DFT-PBEsol predicts that the (010) surface of CrGa₂Sb₂ (Ibam) (5.8 Å thin film) has a net spin moment of 0.39 Bohr magnetons per atom.
HISS predicts that Zr₃PtCu₂Al₃ (P31m) has a density of states within about 0.4 eV of the Fermi energy of 0.365 states/eV per atom.
DFT-PBEsol predicts that the (112̄0) surface of Mn₃Fe₄ (R3m) (4.9 Å thin film) (remark: not the ground state; doubtful) has a surface energy of 3.28 J/m^2.
r2SCAN+rVV10 predicts that a sheet of HfZrS2Se2 (C2/m) (2 layers) has an E_vac − E_CBM of 5.19 eV.
HSEsol predicts that an isolated sheet of PdZrMoSe₆ (Cm) (2L) has a density of states within about 0.2 eV of the Fermi energy of 0.190 states/eV per atom.
DFT-PBEsol predicts that TlPb₅Sn₂S₄Se₄ (P1) (near configuration) has a computed HOMO-LUMO gap of 0.000 eV.
In the lab, InTe (tetragonal, I4/mcm) shows a hole mass of 0.26 m_e. r2SCAN+D3(BJ) gives InTe (R-3m) a directionally averaged hole effective mass (harmonic mean) of 0.180 m_0.
TM gives L21 MgNi₂Sb a computed bandgap of 0.00 eV.
DFT-r2SCAN gives the (100) surface of Ni₄ZnO₅ (C2/m) (12.8 Å thin film) (remark: not the ground state; doubtful) a surface energy of 2.07 J/m^2.
DFT-PBEsol gives the (101̄0) surface of Mg₃La₃Au₂In (P6̄2m) (19.6 Å thin film) an E_vac − EF of 2.89 eV.
DFT-HSE06 predicts that the (010) surface of Ti₄Mo (P2₁/m) (8.7 Å thin film) has a density of states within about 0.2 eV of the Fermi energy of 0.790 states/eV per atom.
DFT-r2SCAN predicts that the (100) surface of U₂Pd₂Sn (P4/mbm) (3.7 Å thin film) has an E_vac − EF of 3.63 eV.
DFT-PBEsol predicts that the neutral V_Co defect (next to 12 Co) in CrCo₇ (Fm3̄m) (supercell size: 32 atoms, chemical potential limit: Cr-rich) (remark: doubtful) has a formation energy of 2.09 eV.
DFT-r2SCAN gives the (010) surface of Nb₂WRuO₈ (Cmmm) (10.3 Å thin film) an E_vac − EF of 3.98 eV.
HSE06+D3 gives an isolated sheet of HfS₂Br₂ (C2/m) (thickness 1 layer) an average nearest-neighbor distance of 2.408 Å, a thickness d from the bottommost to the topmost atom of 3.941 Å, a lattice constant a of 6.714 Å and a lattice parameter b of 11.95 Å.
DFT-HSE06 predicts that the (100) surface of Pt₂Sn (I4/mmm) (7.8 Å thin film) has a computed bandgap of 0.00 eV.
DFT-PBEsol predicts that a slab cut parallel to the (100) plane of Sc₂Co₂Zn (roughly 10 angstroms thick, using the ordered phase's crystallographic axes, outermost cobalt atoms replaced by manganese) has an E_vac − EF of 3.95 eV.
r2SCAN+SOC gives the Ge_Ga defect in Ti₆ZnGa (Pm3̄) (site fraction 1/4) a density of states within about 0.4 eV of the Fermi energy of 1.105 states/eV per atom.
MS-PBEl gives an isolated sheet of AlAsSiS (P3m1) (2L) a directionally averaged hole effective mass (harmonic mean) of 0.191 m_0.
PBEsol+DMFT gives rhombohedral perovskite LaNiO₃ a largest long-lived d-shell local moment in the paramagnetic state of 0.536 μ_B, a largest instantaneous d-shell moment m_inst of 1.341 μ_B and a quasiparticle mass enhancement of 2.622.
DFT-PBEsol gives AlGaGeO₅ (Cmc2₁) a CBM effective mass of 0.32 m_0.
DFT-HSE06 predicts that the (111) surface of Sc₂CrH₆ (Fm3̄m) (11.2 Å thin film) has an ionization potential of 3.51 eV.
DFT (LDA) predicts that the Pb_In defect (next to 2 As and 2 P) in In₂Ga₄PAs₅ (Cm) (site fraction 1/6) (remark: doubtful: it includes the strain energy of another functional's geometry) has an energy of substitution of 1.40 eV.
vdW-DF-cx predicts that the (110) surface of Ti₂Rh (I4/mmm) (10.7 Å thin film) has a density of states within about 0.2 eV of the Fermi energy of 1.073 states/eV per atom.
DFT-r2SCAN predicts that the Sr_Y defect (15-fold site) in Mn5Si3-type Y₅Si₃ (site fraction 1/20) has a density of states within about 0.4 eV of the Fermi energy of 0.570 states/eV per atom.
DFT-r2SCAN gives a neutral Nb vacancy (site 3 of 3) in Nb5Ir7 (Pmm2) (24-atom cell) a density of states within about 0.4 eV of the Fermi energy of 0.803 states/eV per atom.
DFT-PBEsol predicts that Co5Ag3 (P3m1) has an E_f of 0.30 eV/atom.
DFT-r2SCAN predicts that the neutral V_Ta defect in Hf₃TaRu₂ (P4/mmm) (vs. pure elements, 24 atoms/cell) (remark: doubtful: it includes the strain energy of another functional's geometry) has a formation energy of 2.07 eV.
DFT-r2SCAN predicts that the Rh_Re defect in ReSTe (F4̄3m) (site fraction 1/16) has a lattice constant a of 10.15 Å, a ⟨d⟩ from the doped site to its 3 NNs of 2.422 Å and a change in average atomic volume of 0.578 %.
r2SCAN+rVV10 gives the (110) surface of NbNi2Al3 (P4/mmm) (8.1 Å film) an E_vac − EF of 4.61 eV.
DFT-r2SCAN gives the neutral Zr_Ba defect in Ba₂YZrO₆ (C2/m) (periodic cell with 30 atoms) a maximum change in position of a host atom of 1.042 Å.
TM predicts that a (100) film of Ru4Ni3 (about 8 Å thick ({221} on the underlying cubic axes), with Rh for the outermost Ru) has a density of states within about 0.2 eV of the Fermi energy of 1.471 states/eV per atom.